Simulation summary

pyrite-type GeN₂(001) surface, 4.7 Å film | DFT-r2SCAN | electron affinity 3.79 eV
Hf₃Zr₂S₄Se₆ [No. 8], two-dimensional (2D) nanosheet, 1 layer | rVV10 | electron affinity 5.21 eV
Cd5SSe2Te2 [Cm], (010) surface, 4.4 Å film | DFT-PBEsol | electron affinity 3.64 eV
LaAs₂(001) surface [No. 14], 15.2 Å film | DFT-r2SCAN | electron affinity 3.28 eV
Ba₂TlPCl₂(112̄0) surface [No. 187], 6.6 Å film | DFT-PBEsol | electron affinity 2.59 eV
InScO₃(112̄0) surface [No. 160], 5.1 Å film | DFT-r2SCAN | electron affinity 3.78 eV
K2Sn3Te5 [C2/m], (100) surface, 13.6 Å film | MS0 | electron affinity 3.47 eV
CaMgGe(100) surface [No. 62], 7.4 Å film | DFT-r2SCAN | electron affinity 1.84 eV
KICl₂(112̄0) surface [No. 194], 7.5 Å film | DFT (LDA) | electron affinity 3.76 eV
GeSi₂(001) surface [No. 141], 12.4 Å film, hydrogen-capped | DFT-HSE06 | electron affinity 3.66 eV
BaMgBiH(112̄0) surface [No. 156], 4.8 Å film | MS-PBEl | electron affinity 2.40 eV
BeO [F-43m], (110) surface, 13.4 Å film | HISS | electron affinity 0.87 eV [observed: BeO (P63mc): electron affinity 1.5 eV]
RhTeBr, sheet | DFT-r2SCAN | electron affinity 5.27 eV
Cu₂GeSe₃(110) surface [No. 36], 11.7 Å film | DFT-PBEsol | electron affinity 4.73 eV
RbGeVCl₆(112̄0) surface [No. 149], 13.0 Å film | HLE16 | electron affinity 7.34 eV
Lu2O3 [R-3c], (0001) surface, 4.9 Å film | HISS | electron affinity 1.02 eV [observed: Lu2O3 (Ia-3): electron affinity 2 eV]
ZrI₂, S replacing I (SI) (site 1 of 2) in a sheet, 1 in 24 | HISS (remark: doubtful) | electron affinity 3.62 eV
CuInS2, (010) film, about 8 Å thick (on the ordered crystal's own axes), with O for the outermost S | HISS | electron affinity 3.88 eV
ZnAlPS(112̄0) surface [No. 160], 9.6 Å film | r2SCAN+D3(BJ)-ATM | electron affinity 3.93 eV
Zr3S3Se2Te [Cm], sheet, 2 layers | TASK (remark: doubtful) | electron affinity 4.77 eV
Cd4ZnS4Se [Imm2], (010) surface, 8.1 Å film | DFT-HSE06 | electron affinity 3.90 eV
KAsF₆(001) surface [No. 12], 12.6 Å film | DFT-PBEsol | electron affinity 4.16 eV
HfZrS₆, two-dimensional (2D) nanosheet | rev-vdW-DF2 (remark: doubtful) | electron affinity 4.93 eV
Ca₂Au₂PSb(112̄0) surface [No. 156], 4.4 Å film | DFT-PBEsol | electron affinity 3.01 eV